First-principles data

HSE06 on r2SCAN geometries predicts that an O atom (bonded to 2 In, 1 Ga and 1 Zn; 3.13 Å from the defect) at an O vacancy with one H 2.1 Å away (charge -1; as H on metal; the missing O was bonded to 3 In and 1 Zn; the metals nearest to the vacant site are Zn at 1.7 Å, In at 1.7 Å, In at 2.1 Å, In at 2.6 Å and Zn at 3.6 Å) in amorphous mixed oxide of indium, gallium and zinc in the atomic proportions 2:1:2 (remark: such values missed their lab check; a learned potential made the glass; it may ionize in a larger cell; metals trap two of the electrons, and in HSE06 such forms are almost never as stable as charge +1) has a C_Q (e²qQ/h) of ¹⁷O of -3.58 MHz.

HSE06 on r2SCAN geometries gives an O atom (bonded to 2 In and 2 Ga at 1.93 to 2.20 Å) in amorphous In-Ga-O with In:Ga = 2:1 (non-defective cell, melt-quench realization 5) (remark: such values missed their lab check; a learned potential made the glass) a C_Q (e²qQ/h) of ¹⁷O of 1.29 MHz.

r2SCAN meta-GGA gives an O atom (bonded to 1 In, 1 Ga and 1 Zn; 3.66 Å from the defect) at interstitial H (charge -1; as a hydroxyl; nearest metals Ga at 2.4 Å, Zn at 2.6 Å, In at 3.0 Å, Ga at 3.1 Å and Ga at 3.5 Å) in amorphous mixed oxide of indium, gallium and zinc in the atomic proportions 1:2:1 (remark: such values missed their lab check; a learned potential made the glass; it may ionize in a larger cell; metals trap two of the electrons, and in HSE06 such forms are almost never as stable as charge +1) a C_Q (e²qQ/h) of ¹⁷O of 4.72 MHz and an asymmetry parameter of the nuclear quadrupole interaction of 0.75.

r2SCAN meta-GGA predicts that an O atom (bonded to 3 Ga; 2.84 Å from the defect) at an O vacancy holding one H (charge -1; as H on metal; the missing O was bonded to 1 In, 2 Ga and 1 Zn; nearest metals Ga at 1.7 Å, Zn at 2.1 Å, In at 2.3 Å, Ga at 2.6 Å and Ga at 3.4 Å) in amorphous mixed oxide of indium, gallium and zinc in the atomic proportions 1:4:1 (remark: such values missed their lab check; a learned potential made the glass; metals trap two of the electrons, and in HSE06 such forms are almost never as stable as charge +1; includes a lasting rearrangement of the glass) has a C_Q (e²qQ/h) of ¹⁷O of 5.52 MHz and an asymmetry parameter of the nuclear quadrupole interaction of 0.24.